First-principles data

1. titanium diphosphide [No. 62]: r2SCAN+rVV10 magnetization M 0.0 μB per atom
2. Cu16Zn8SnGe7S32 [No. 111]: r2SCANh magnetization M 0.0 μB per atom
3. Zr4O [No. 148], (11-26) surface plane: r2SCAN+rVV10 workfunction 3.8 eV
4. Y5Mo2O12 [C2/m], (11-2) surface: r2SCAN r2SCAN molecular adsorption energy of H2 -0.14 eV
5. ZrMoAl6 [No. 123]: r2SCAN modulus of elasticity in shear 99 GPa, E-modulus 236 GPa
6. Zr3TaN4 [No. 166], neutral V_N defect, N-rich growth conditions: r2SCAN E_form 2.1 eV
7. K3VSe4 [No. 121]: r2SCAN, averaged at 300 K, over all directions average hole effective mass 13.48 m0
8. aluminium trichloride [No. 63]: r2SCAN calculated density 2.32 g cm⁻³, ΔE vs. competing phases 160 meV atom⁻¹, energy of cohesion 3.49 eV per atom [observed: AlCl3 (C2/m): cohesive energy = 333.6 kcal/mol; AlCl3 (D015, C2/m): density = 2.44 g/cm³]
9. glaserite-type K3YV2O8: a search for hops corrected in HSE06 (with a learned potential, which alone relaxed some or all structures) copper interstitial migration energy along the most favorable pathway (HSE06) 0.6 eV
10. Zr26FeP27 [No. 225]: r2SCAN modulus of elasticity in shear 81 GPa, E-modulus 203 GPa
11. Pt5PbSi [P4/mmm], (001) surface: r2SCAN r2SCAN molecular adsorption energy of H2O -0.48 eV
12. Au5In [No. 155]: r2SCAN theoretical band gap 0.0 eV
13. CaNbB4 [No. 191], N_i defect: r2SCAN partial atomic volume of a single added N atom 10.4 Å³, ΔM_tot of the cell on adding one N atom 0.00 Bohr magnetons
14. CrFe11Si4 [No. 99]: r2SCAN ΔHf -0.1 eV per atom
15. FeCo4Ni7 [No. 2]: r2SCAN (remark: 73% if the elements aren't told apart) fractional area of the dominant set of symmetry-equivalent faces on the Wulff polyhedron 19 %
16. eta-Ta2N3 [Pnma], (100) surface: PBEsol workfunction 5.0 eV